Calculated properties

Al(Me-amd)(CH3)2 adsorbed on Ru(10-15), Me-amd: N,N'-dimethylacetamidinate; r2SCAN+rVV10//rev-vdW-DF2 (remark: the same calculation in rev-vdW-DF2 missed its lab check; some starts fell apart, so it may be short-lived); adsorption energy E_ads (negative = bound) -3.58 eV; reaction energy to form it from solid aluminum and gaseous CH₄, NH₃ and H₂ 1.67 eV
dissociative electron capture by SiCl₂(NH₂) in the gas phase giving SiCl₂ + NH₂⁻; CCSD(T)//ωB97X-D3(BJ) (remark: not checked against measurements); thermochemical threshold Eth(0 K) 1.99 eV
reaction Ni(CH3N(CH3)CH2C(CH3)O)(dmap)* → Ni(dmap)* + CH3N(CH3)CH2C(CH3)O* on Ni-terminated δ-Ni2Si(100) (axes b < a < c), dmap: 1-dimethylamino-2-propoxide; RPBE//rev-vdW-DF2 (remark: this method puts whole depositions too far uphill); reaction energy with each species adsorbed separately -1.20 eV
low-density amorphous InGaZnO₄ (5.24 g/cm³), Zn atom (bonded to 4 O; 3.49 Å from the defect) at interstitial H (charge +1; as a hydroxyl; nearest metals Ga at 2.4 Å, Zn at 2.5 Å, Ga at 2.7 Å, Ga at 3.4 Å and Zn at 3.5 Å); LAK on r2SCAN geometries (remark: such values missed their lab check; a learned potential made the glass); ⁶⁷Zn NQCC (C_Q) -27.3 MHz
clean (0001) surface of cobalt, reaction CoCp2 → Co(C5H5)* + C5H5* (CoCp2 = bis(cyclopentadienyl)cobalt) at a full inhibitor layer of bis(dimethylamino)dimethylsilane (bound by SiMe2(NMe2)2 → SiC6H17N2* + ½ H2; 0.7 per nm²), simulation cell cross-section 1.47 nm²; optB88-vdW//r2SCAN+rVV10 (remark: not checked against measurements; from a constrained structure, not a true saddle; the inhibitors move aside, over an unknown barrier); apparent activation energy relative to the separated reactants 0.03 eV; surface reaction barrier starting from the adsorbed state 1.21 eV; shift of the transition-state energy by the inhibitor, inhibited less uninhibited surface, each at its best site 0.86 eV
8-formula-unit SrTiO₃ perovskite supercell with 1 La substituted for Sr and 1 Ga for Ti, one special quasirandom structure, stress-free, space group P1, pseudo-cubic axes ordered a ≤ b ≤ c; PBEsol (remark: not checked against measurements; functionals disagree on how polar it is; omits the quantum motion that keeps real SrTiO3 non-polar; includes local shifts around the defects); average polar shift of Ti in the a direction 0.007 angstrom; average b-axis polar displacement of titanium atoms 0.026 angstrom; c component of the average Ti polar displacement 0.018 angstrom
Sn(NMe2)4 adsorbed on Si0.5Ge0.5(100), with OH on each dimer's Si and H on its Ge, on alternate sides of the row, coverage 0.82 per nm², intact; ωB97M-V//r2SCAN+rVV10 (remark: not checked against measurements; one random arrangement of the alloy; at best metastable, as a reacted form is lower in r2SCAN+rVV10); adsorption energy (negative if bound) -1.17 eV
isolated Rb⁰–Ru⁰ atom pair, zero of energy at infinitely separated atoms, lowest electronic state obtained; scalar-relativistic Hartree-Fock (remark: not checked against measurements); interatomic potential at 1.3 Å 54.29 eV; interatomic potential at 1.4 Å 36.35 eV; interatomic potential at 1.5 Å 24.48 eV; interatomic potential at 1.6 Å 16.71 eV; interatomic potential at 1.8 Å 8.401 eV; interatomic potential at 2 Å 4.743 eV
CaNiN (P42/mmc), r2SCAN structure; PBEsol; ⟨vF⟩ 4.50 ×10⁵ m/s
atomic Cl adsorbed on Al-terminated θ-CuAl2(001) precovered with 8.2 Cl per nm², cell cross-section 1.46 nm^2; rev-vdW-DF2 (remark: the surface itself rearranges); net charge of the adsorbed species by Bader analysis -0.84 e; adsorption-induced work function shift Δφ 0.12 eV; highest adsorbate normal-mode frequency (harmonic approximation) 263 cm⁻¹
B in place of one Ni atom 1.7 Å below the Ni/Si-terminated NiSi(111) surface, axes b < a < c, B relaxes off the site; RPBE on rescaled rev-vdW-DF2 geometries (remark: the same calculation in rev-vdW-DF2 missed its lab check on pure metals); incorporation energy of B in place of Ni (B supplied by gaseous BH₃ minus 3/2 H₂, removed atom added to the ferromagnetic Ni crystal) 0.81 eV; seg. energy (ref. like site at depth 4.0 Å, negative favors this site) -0.89 eV
N on Se's site in free-standing monolayer GaSe; HSE06 (remark: a lower bound, as the guest's own compounds aren't counted; not checked against measurements); ΔEf, neutral charge state, Ga-rich, N supplied by N₂ gas 1.21 eV; ΔEf, neutral charge state, Se-rich, N supplied by N₂ gas 2.63 eV
MoHCp(CO)3/H₂O₂ thermal ALD process for Mo on Mo(110), doses: 10 Pa for 2 s then 100 Pa for 10 s, with 5 s purges; a mean-field microkinetic model on RPBE//rev-vdW-DF2 (worse than guessing on published processes) (remark: this model missed its lab check; the model has no sink for the precursor's carbon, so any that stays limits growth; saturation is unsure, as dense layers rebuild the surface; self-limited growth, with solid Mo4O11 favoured); net growth per cycle of molybdenum at a deposition temperature of 200 °C 12 atoms/nm²
wurtzite CdS, cadmium-site lithium (Li_Cd); DD-RSH-CAM (remark: this method missed its lab check); charge-state transition level (+/-) referenced to the VBM 0.73 eV; charge-state transition level (+/-) under the CBM 2.08 eV
Fe-substituted polar orthorhombic Hf₀.₅Zr₀.₅O₂ with Fe on 6.25% of cation sites and 1.56% of the O sites vacant to compensate it, fully relaxed, one Hf₁₅Zr₁₅Fe₂O₆₃ SQS, uniform shift-across (SA) switching path through Pbcm, O passing through the cation planes; r2SCAN (remark: not checked against measurements); transition-state energy for polarization switching, relative to the initial polar state 146.4 meV per formula unit; ΔE(reversed − initial), same dopant site occupancy 4.7 meV per formula unit; half of the polarisation reversal 2P_s along the c-axis 70.2 μC/cm²
cyclo[CH(SiCl)CHCHCHCH](ads) → C5H5(ads) + SiCl(ads) over Co/Si-terminated CoSi (100); rev-vdW-DF2 (remark: this method missed its lab check); reaction barrier measured from the adsorbed reactant 0.75 eV
Ta at the Σ5 (310)[001] symmetric tilt grain boundary in fcc Rh, occupying Rh lattice sites, 1.09 solutes per nm²; PBEsol + Landauer transport (remark: the same calculation in r2SCAN missed its lab check on pure metals' clean boundaries; may not be converged); excess specific resistance relative to the clean boundary 0.035 fΩ m²; specific resistance (resistance × area) 0.578 fΩ m²; mean electron reflectivity 57.6 %; area-normalized Landauer conductance 0.9968 ×10¹⁵ S/m²
H/In₀.₂₅Ga₀.₇₅N(0001), reaction Mg(C5H5)2(g) + H* → MgC5H5* + C5H6(g) (exchange with a surface group; the molecule's C atom bonds to the surface group's H atom, and the rest of the molecule stays on the surface) at a surface Ga atom, 0.75 ML H coverage, 1.11 nm² surface cell; transition-state theory on rev-vdW-DF2//r2SCAN+rVV10 (remark: not checked against measurements; one random arrangement of the alloy; the products lie above the transition state); base-10 logarithm of the rate constant (s⁻¹) at 700 °C, with an intermediate as the initial state 7.8; base-10 logarithm of the rate constant (s⁻¹) at 900 °C, with an intermediate as the initial state 8.8; base-10 logarithm of the rate constant (s⁻¹) at 1100 °C, with an intermediate as the initial state 9.4
isolated Sn⁰–Te⁰ atom pair, lowest-energy electronic solution found, head-on encounter, energy as ECM; scalar-relativistic MP2 (remark: not checked against measurements); turning-point distance for a collision energy of 1 eV 1.961 angstrom; turning-point distance for a collision energy of 3 eV 1.896 angstrom; turning-point distance for a collision energy of 10 eV 1.744 angstrom; turning-point distance for a collision energy of 30 eV 1.528 angstrom; turning-point distance for a collision energy of 100 eV 1.248 angstrom; turning-point distance for a collision energy of 300 eV 1.001 angstrom
cyclo[CCHCHCHCHCH] adsorbed on Mo/Si-terminated tetragonal MoSi2(110); rev-vdW-DF2; shortest adsorbate-to-substrate C–Si bond distance 1.85 angstrom; shortest adsorbate-to-substrate C–Mo bond distance 2.38 angstrom; shortest adsorbate-to-substrate H–Mo bond distance 2.13 angstrom; length of the longest C-C bond within the adsorbed species 1.49 angstrom; adsorbate C–H bond length 1.15 angstrom
hexagonal close-packed Mg, orientation-averaged, single crystal, diffuse surface scattering (p = 0); PBEsol + a Boltzmann size-effect model (remark: not checked against measurements); resistivity of a 5 nm wide square wire at 295 K 22.1 μΩ·cm; resistivity of a 10 nm wide square wire at 295 K 13.0 μΩ·cm; resistivity of a 20 nm wide square wire at 295 K 8.35 μΩ·cm; resistivity of a 50 nm wide square wire at 295 K 5.49 μΩ·cm
cubic CoSi₂ (cobalt silicide) (Fm3̄m, #225), unsupported Ø 0.87 nm nanowire with [110] axial orientation, made, 18 atoms/cell, cell formula Co₆Si₁₂, 300 K, I ∥ wire axis; r2SCAN (remark: not checked against measurements); conductance in the ballistic limit (Fermi energy shifted by -0.2 eV) 6.94 G₀; conductance in the ballistic limit (Fermi energy shifted by -0.1 eV) 5.87 G₀; conductance in the ballistic limit (Fermi energy shifted by +0.1 eV) 5.00 G₀; conductance in the ballistic limit (Fermi energy shifted by +0.2 eV) 5.10 G₀
gas-phase reaction Si(CH3)3(NHSi(CH3)3) + Si(NH2)4 → Si(CH3)3(NHSi(NH2)3) + Si(CH3)3(NH2), second reactant: a molecular model of an amino group; surface modeled: silicon nitride; ωB97M-V//ωB97X-D3(BJ) (remark: not checked against measurements); enthalpy change from reactants to products at 298 K 1.2 kJ/mol; ΔrG(100 °C, 1 bar) -7.1 kJ/mol; ΔrG(200 °C, 1 bar) -9.3 kJ/mol; ΔrG(300 °C, 1 bar) -11.4 kJ/mol; ΔrG(400 °C, 1 bar) -13.5 kJ/mol
gas-phase reaction AlH2(NHtBu) → AlH2 + NHtBu; r2SCAN-D4//PBE0-D3(BJ) (remark: not checked against measurements); bond dissociation energy at 298 K (as an enthalpy) 402.1 kJ/mol
gaseous Al(OOSi(OSiH3)3)(CH3)2; ωB97X-D3(BJ); dipole moment μ 3.21 D
monoclinic P21/c HfO₂ co-doped with La (12.5%) and W (6.25%) on the cation sublattice, 0 GPa, Hf₂₆La₄W₂O₆₄ quasirandom supercell, single configuration; r2SCAN+rVV10 (remark: the monoclinic phase is strongly distorted); mean static dielectric constant at fixed strain 26.7; lowest principal static κ at fixed strain 17.8; middle principal static relative permittivity at fixed strain 27.8; maximum principal value of the clamped static dielectric tensor (constant strain) 34.4
H⁻ formation from gaseous CH₂CN by electron-induced ion-pair dissociation, leaving CHCN⁺, parent molecule: cyanomethyl radical; CCSD(T)//ωB97X-D3(BJ) (remark: not checked against measurements); thermochemical threshold Eth(0 K) 14.29 eV
indium zinc oxide (amorphous, 1 In per 3 Zn), O atom (bonded to 4 Zn; 3.83 Å from the defect) at interstitial H (charge -1; as H on metal; nearest metals Zn at 1.7 Å, Zn at 1.7 Å, Zn at 2.6 Å, Zn at 2.6 Å and Zn at 2.7 Å); r2SCAN (remark: such values missed their lab check; a learned potential made the glass; usually not the lowest form at this charge); ¹⁷O NMR quadrupolar coupling parameter C_Q -2.36 MHz; electric field gradient asymmetry parameter 0.70
hexagonal GaN (gallium nitride) (P6₃mc, #186), wurtzite phase, under uniaxial compressive stress in the [0001] direction; r2SCAN; length of the most stretched Ga–N bond at 10% compressive strain 1.937 angstrom; length of the most stretched Ga–N bond at 12% compressive strain 1.939 angstrom; length of the most stretched Ga–N bond at 12.8% compressive strain 1.940 angstrom; length of the most stretched Ga–N bond at 14% compressive strain 1.943 angstrom; length of the most stretched Ga–N bond at 16% compressive strain 1.951 angstrom
bare AlN(10-10), C atom (in C2H6N; bonded to 3 H and N; C-N 1.44 Å) of the adsorbed product of the step Hf(NMe2)4 → Hf(NMe2)3* + NMe2*, coverage 1.08 per nm²; HSE06 ΔSCF on r2SCAN+rVV10 geometries (remark: not checked against measurements; the product may have lower forms); C 1s core-electron binding energy shift (ΔCEBE) relative to C coordinated by 3 H and one N in the free TDMAH molecule -0.56 eV
Ru(0001), with a full layer of H in fcc hollows versus amorphous HfO2 with 6.7 OH per nm², initial uptake of MoO2Cl2 after the inhibitor (dimethylamino)trimethylsilane (100 Pa; a layer with a one-molecule gap in each cell wherever it stays), partial pressure of the precursor: 10 Pa; transition-state theory on r2SCAN+rVV10 (no better than guessing on published processes) (remark: this method missed its lab check on sticking probabilities; first steps on ideal surfaces, not a film's selectivity; one patch of a glass that a learned potential made; the limits are for a further step that takes 1 s or no time; this approach missed its lab check on selectivity); lower limit of log10 of the uptake rate on H-covered Ru over that on HfO2 (250 °C) -14.4; upper limit of log10 of the uptake rate on H-covered Ru over that on HfO2 (250 °C) -9.6
substitutional Br at the Si site 0.4 Å below the Sc-terminated ScSi(010) surface, axes c < a < b, Br relaxes off the site; rev-vdW-DF2; Br height above the topmost atoms of the clean surface 1.45 angstrom; off-site relaxation distance of bromine 1.85 angstrom; shortest d(Br–Sc) 2.99 angstrom; net charge on bromine (Bader partitioning) -0.83 e; greatest distance moved by a host atom 0.09 angstrom